Calculations on RbKPb2As2 (space group P3m1) with HSE06 yield a computed band gap of 0.62 eV.

With r2SCAN, we obtain for Na2SiSe3 (space group Cmc21) a density of 3.113 g/cm³, a mean distance to the nearest neighbour of 2.470 Å, a lattice constant a of 13.53 Å, a lattice constant b of 8.076 Å, a lattice constant c of 6.075 Å and a mean distance from the Na site to its 4 nearest neighbours of 2.935 Å.